Q: What does RPBE on rescaled r²SCAN geometries give for a freestanding 1.19 nm (111) film of Au [Fm3̄m] (5 atomic layers thick, top surface covered by an ordered chlorine overlayer at 6.8 atoms nm⁻²) (remark: not checked against measurements; the adsorbed atoms are so close that they probably repel and overlap)?
A: The adsorption energy per Cl atom (against ½ Cl2, negative if bound, without zero-point energy) is -0.25 eV.